A C atom (in a molecule with no bond to the surface; bonded to 2 H and 2 C; one of 2 alike) of intact adsorbed BuOH on a-SiO2 (4.1 OH/nm²) (adsorbate coverage of 0.69 per nm²) was studied in r2SCAN ΔSCF on r2SCAN+rVV10 geometries (remark: not checked against measurements; one small patch, and a learned potential made the glass; the surface is metastable, as it has a lower form), where its core-level C 1s binding-energy shift (relative to C bonded to 2 H and 2 C in gaseous BuOH, 1.52 and 1.52 Å from its heavy neighbours) equals -0.69 eV, its initial-state part of the C 1s shift (relative to C bonded to 2 H and 2 C in gaseous BuOH, 1.52 and 1.52 Å from its heavy neighbours) equals 0.14 eV and its final-state (screening) part of the C 1s shift (relative to C bonded to 2 H and 2 C in gaseous BuOH, 1.52 and 1.52 Å from its heavy neighbours) equals -0.83 eV.
Within r2SCAN ΔSCF on r2SCAN+rVV10 geometries, a C atom (in C4H4S; bonded to H, C and S, and to Mo of the surface) of reacted thiophene (rearranged) on bare Mo(110) surface (adsorbate coverage of 0.89 per nm²) (remark: not checked against measurements; other products may be lower) is found to have a core-level C 1s binding-energy shift (relative to C bonded to H, C and S in gaseous thiophene, after adding the adsorbate-free surface's work function) of -2.08 eV, an initial-state part of the C 1s shift (relative to C bonded to H, C and S in gaseous thiophene, after adding the adsorbate-free surface's work function) of 0.95 eV and a final-state (screening) part of the C 1s shift (relative to C bonded to H, C and S in gaseous thiophene, after adding the adsorbate-free surface's work function) of -3.03 eV.